Computed values

## MgBe2N2 (P-3m1)
r2SCAN+rVV10 results
density: 3.10 g/cm³
energy above competing phases: -99 meV/atom
cohesive energy: 5.10 eV/atom

## BaPa2O6 (P-3m1)
HSE06 results
computed least direct gap: 5.03 eV

## Mg6SiSb2Te (P21)
PBE results
volume: 28.4 Å³ per atom

## Ti5RuSb3 (P63/mcm)
r2SCAN results
density: 7.23 g/cm³
energy above competing phases: 125 meV/atom
cohesive energy: 4.65 eV/atom
states at Fermi level: 0.95 per eV per atom

## CsTcH8 (P2/m)
r2SCAN results
formation energy: -0.11 eV per atom

## CrPSe3 (Cmc21)
r2SCAN results
density: 4.59 g/cm³
energy above competing phases: 29 meV/atom
cohesive energy: 3.34 eV/atom

## Mn2CrO6 (P42/mnm)
r2SCAN+U results
largest atomic moment: 2.56 μB
magnetisation: 0.00 T
lead of parallel spins over the best other order: -15.7 meV per magnetic atom

## ordered Cs0.5Li0.5Cl (P4/nmm)
r2SCAN results
density: 3.07 g/cm³
energy above competing phases: 7 meV/atom
cohesive energy: 3.38 eV/atom

## CsLuBiF7 (Imma)
r2SCAN results
volume: 17.5 Å³ per atom

## Rb2Ni3S4 (P63/mmc)
PBE results
density: 3.65 g/cm³
cohesive energy: 3.86 eV/atom

## Pd8Au (I4/mmm)
r2SCAN results
volume: 15.2 Å³ per atom

## TlNbWO6 (Ima2), temperature: 1200
PET-MAD, by heating in classical dynamics results
temperature of its mean structure's first change of symmetry in dynamics under a universal potential: 788 K